Calculated properties

* YInCO in R-3m: DFT (PBEsol) second-order elastic constant C13 82.58 GPa, second-order elastic constant C33 216.8 GPa, second-order elastic constant C44 54.50 GPa, ν_H 0.270, polycrystalline P-wave velocity 6.132 km/s, transverse acoustic velocity v_T in polycrystalline form 3.441 km/s
* tetragonal Cd1 N2 Ti1 in I4̄2d: DFT (PBEsol) second-order elastic constant C13 131.0 GPa, second-order elastic constant C33 180.7 GPa, second-order elastic constant C44 62.24 GPa, ν_H 0.361, polycrystalline P-wave velocity 6.082 km/s, transverse acoustic velocity v_T in polycrystalline form 2.834 km/s